{"compound": "MgPbGe2O6", "space_group": "C2/c", "system": "temperature: 300", "method": "Boltzmann equation in PET-MAD, on a structure that the potential relaxed and DFT didn't", "wave-like tunneling fraction of κL at 300 K from the Boltzmann transport equation with a machine learning potential [%]": 15, "4-phonon scattering normalised by total scattering for heat-transporting modes at 300 K (phonon Boltzmann equation, MLFF) [%]": 7, "phonon mean free path at which the normalized cumulative κL reaches 0.5 (BTE with an MLFF, T = 300 K) [nm]": 21.2}
{"compound": "RbClO2", "space_group": "Cmcm", "method": "r2SCAN", "calculated bandgap energy [eV]": 2.87}